{"compound": "C16H12BrMnN2O3S", "space_group": "P-1", "method": "r²SCAN+rVV10", "magnetization M [μB per atom]": 0.00}
{"compound": "Cs2O13P4Ru", "space_group": "P-1", "method": "r²SCAN", "magnetization M [μB per atom]": 0.00}
{"compound": "MnMoV2", "space_group": "Fm-3m", "method": "r²SCAN", "magnetization M [μB per atom]": 0.12}
{"compound": "Fe2MnNNi", "space_group": "P4/mmm", "method": "r²SCAN", "magnetization M [μB per atom]": 1.95}
{"compound": "Cu2Li2O9S2", "space_group": "P4_2/m", "method": "r²SCAN+U", "magnetization M [μB per atom]": 0.00}
{"compound": "Br6CdCuTl2", "space_group": "I4/m", "method": "r²SCAN+rVV10", "magnetization M [μB per atom]": 0.00}
{"compound": "Ba5O12Pu2", "space_group": "P-1", "method": "r²SCAN", "magnetization M [μB per atom]": 0.00}
{"compound": "NpFeRh2", "space_group": "P4/mmm", "method": "r²SCAN", "magnetization M [μB per atom]": 0.10}